First-principles data

Compound & System & Functional & Remark & Result \\
\hline
amorphous InGaZnO4 (cooled at 3 K/ps) & O atom (neighbours Zn at 1.87 Å (which has 4 O), Ga at 1.93 Å (5 O), In at 2.09 Å (5 O)), defect-free, quenched sample 5 & HSE06 ΔSCF on r2SCAN geometries & not checked against measurements; a learned potential made the glass & O 1s core-level shift (CLS) from the mean O binding energy in the pristine film -0.37 eV \\
α-quartz silicon dioxide & P_{Si}–O_{i} complex, charge -1, atom: O with 1 P at 1.58 Å and 1 Si at 1.84 Å, part of the defect & HSE06 ΔSCF on r2SCAN geometries & such values missed their lab check & O 1s binding energy shift with respect to the pristine bulk -2.24 eV \\